Computed values

| Compound | Symmetry | Case | Method | Remark | Result | measured |
|---|---|---|---|---|---|---|
| AlGaIn2P4 | R3m | 2 GPa | LDA | - | theoretical band gap 0.75 eV | Al0.25Ga0.25In0.5P (alloy, F-43m) at ambient pressure: band gap 2.25 eV (disordered alloy, at direct-indirect crossover composition) |
| TaWSi2C4 | P3m1 | - | PET-OMat-S (machine-learned potential) | - | bulk modulus 208 GPa | - |
| Ti4FePb2 | I4/mcm | - | PBE | - | volume 19.8 Å³/atom | - |
| Ni2BaAs2 | C2/m | - | PBE | - | lattice constant a 12.44 Å; lattice constant b 4.167 Å; lattice constant c 4.182 Å; density 6.564 g/cm³; mean distance to the nearest neighbour 2.572 Å; β of the conventional cell 109.2 ° | - |
| ZnMg3O4 | Cmmm | uniaxial [010] strain of -2.4%, laterally clamped | rigid-ion Morse (force field) | without LO-TO splitting | top optical phonon 729 cm-1 | - |
| VTa3O10 | P4mm | - | TPSS | doubtful: it includes the strain energy of another functional's geometry | energy of formation -2.51 eV/atom | - |
| Au3Pd2Pt2Rh | P2/m | - | PBE | - | energy of formation 0.02 eV/atom | - |
| RuPdSi4 | P4/mmm | - | PET-OMat-S (machine-learned potential) | - | elastic constant C44 23.83 GPa | - |
| Al5B2N7 | R3m | - | LDA | doubtful: it includes the strain energy of another functional's geometry | energy of formation -1.46 eV/atom | - |
| Sn2ZrPb3O9 | P4/mmm | - | LDA | - | hole mass (harmonic mean over directions) 1.624 m_e | - |
| AlCu7 | R-3m | -1.6% (11-20) biaxial strain | GFN1-xTB (tight binding) | - | volume 14.7 Å³/atom | - |
| BaCaSb4 | Pm | - | PET-OMAD-S (machine-learned potential) | - | volume 30.8 Å³/atom | - |
| LiH4CoO4 | P-1 | - | rVV10 | - | volume 7.2 Å³/atom | - |
| V2WMoS8 | Pmm2 | - | PBE+D3(BJ) | - | longest distance from Mo to its first shell of neighbours 2.390 Å | - |
| FeLiN | P6_3mc | - | HSE06 | - | theoretical band gap 0.93 eV | - |
| InGaO3 | C2/m | 4 GPa | PBE | - | theoretical smallest direct gap 1.202 eV | InGaO3 (β-Ga2O3 type, C2/m) at ambient pressure: band gap 3.3 eV (approximate) |